compound; case; theory; remark; result
gaseous Ti(NEt2)2; name: bis(diethylamido)titanium; binary-encounter-Bethe (BEB) theory on G0W0 levels//ωB97X-D3(BJ); not checked against measurements; "total electron-impact ionization cross section at 8 eV 0.545 Å²; total electron-impact ionization cross section at 10 eV 1.76 Å²; total electron-impact ionization cross section at 12 eV 3.17 Å²; total electron-impact ionization cross section at 15 eV 6.82 Å²; total electron-impact ionization cross section at 20 eV 14.3 Å²; total electron-impact ionization cross section at 30 eV 24.9 Å²"
baddeleyite-type HfO2; Lu–Ti defect pair (Lu(Hf)–Ti(Hf)), charge-state-specific ground-state geometry; HSE06; not checked against measurements; "Ω_rel for q = -1 with EF at the valence-band maximum 0.9 Å3; relaxation volume (charge state -1, electron reservoir at the CBM) 0.9 Å3; change in formation energy per unit tensile biaxial strain in the (001) plane for charge state -1 with the Fermi level at the valence band maximum -7 meV/%; strain coefficient of the formation energy for uniaxial stress along [100], tension positive, charge state q = -1, EF = VBM -38 meV/%"